Task: estimate the Boltzmann equation in r2SCAN result for Mg4CdS5 (space group I-4m2).
Answer: off-diagonal share of the lattice thermal conductivity at 300 K from r2SCAN Boltzmann transport 1.12 %, lattice thermal conductivity anisotropy ratio κ$_{max}$/κ$_{min}$ at 300 K (BTE, r2SCAN) 2.55, lattice thermal conductivity along the least conductive direction at 300 K (BTE, r2SCAN) 5.96 W m-1 K-1, mean ratio of phonon line width to phonon frequency at 300 K (DFT-BTE, r2SCAN) 0.93 % and mean phonon thermal conductivity at 300 K calculated with the r2SCAN functional 12.1 W m-1 K-1

Q: What does Boltzmann equation in r2SCAN give for O13 Ti8 (space group R-3)?
A: The off-diagonal share of the lattice thermal conductivity at 300 K from r2SCAN Boltzmann transport is 27.00 %, the lattice thermal conductivity anisotropy ratio κ$_{max}$/κ$_{min}$ at 300 K (BTE, r2SCAN) is 1.13, the lattice thermal conductivity along the least conductive direction at 300 K (BTE, r2SCAN) is 2.48 W m-1 K-1, the mean ratio of phonon line width to phonon frequency at 300 K (DFT-BTE, r2SCAN) is 4.50 % and the mean phonon thermal conductivity at 300 K calculated with the r2SCAN functional is 2.6 W m-1 K-1.

Task: estimate the Boltzmann equation in r2SCAN+rVV10 result for Cd2 Mg1 Se3 (space group Imm2).
Answer: off-diagonal share of the lattice thermal conductivity at 300 K from r2SCAN Boltzmann transport 1.63 %, lattice thermal conductivity anisotropy ratio κ$_{max}$/κ$_{min}$ at 300 K (BTE, r2SCAN) 1.35, lattice thermal conductivity along the least conductive direction at 300 K (BTE, r2SCAN) 4.18 W m-1 K-1, mode-averaged phonon linewidth normalized by frequency at 300 K in r2SCAN with van der Waals corrections 1.8 % and directionally averaged lattice thermal conductivity κ$_L$ at 300 K from the r2SCAN phonon BTE 4.94 W m-1 K-1

Task: estimate the Boltzmann equation in r2SCAN result for Al4 Ba1 O7 (space group Pnma).
Answer: off-diagonal share of the lattice thermal conductivity at 300 K from r2SCAN Boltzmann transport 32.04 % and mean ratio of phonon line width to phonon frequency at 300 K (DFT-BTE, r2SCAN) 3.24 %

Task: estimate the Boltzmann equation in r2SCAN result for Cr2 O4 Si1 (space group Fddd).
Answer: off-diagonal share of the lattice thermal conductivity at 300 K from r2SCAN Boltzmann transport 2.70 % and average frequency-normalised phonon broadening at 300 K at the r2SCAN level 1.2 %

Task: estimate the Boltzmann equation in r2SCAN result for Mn1 Mo1 N2 (space group Pbcm).
Answer: off-diagonal share of the lattice thermal conductivity at 300 K from r2SCAN Boltzmann transport 1.65 % and mean ratio of phonon line width to phonon frequency at 300 K (DFT-BTE, r2SCAN) 0.76 %

Q: What does Boltzmann equation in r2SCAN+rVV10 give for ordered Cd$_{0.2}$Zn$_{0.8}$Se (space group I-4m2)?
A: The off-diagonal share of the lattice thermal conductivity at 300 K from r2SCAN Boltzmann transport is 2.09 %, the lattice thermal conductivity anisotropy ratio κ$_{max}$/κ$_{min}$ at 300 K (BTE, r2SCAN) is 1.62, the lattice thermal conductivity along the least conductive direction at 300 K (BTE, r2SCAN) is 5.03 W m-1 K-1, the mean ratio of phonon line width to phonon frequency at 300 K (DFT-BTE, r2SCAN) is 1.47 % and the r²SCAN+rVV10 κ$_l$,avg at T = 300 K is 7.09 W m-1 K-1.

Task: estimate the Boltzmann equation in r2SCAN result for MgZn3Te4 (space group I-42m).
Answer: off-diagonal share of the lattice thermal conductivity at 300 K from r2SCAN Boltzmann transport 0.86 %, lattice thermal conductivity anisotropy ratio κ$_{max}$/κ$_{min}$ at 300 K (BTE, r2SCAN) 1.06, lattice thermal conductivity along the least conductive direction at 300 K (BTE, r2SCAN) 11.96 W m-1 K-1, mean ratio of phonon line width to phonon frequency at 300 K (DFT-BTE, r2SCAN) 0.99 % and mean phonon thermal conductivity at 300 K calculated with the r2SCAN functional 12.5 W m-1 K-1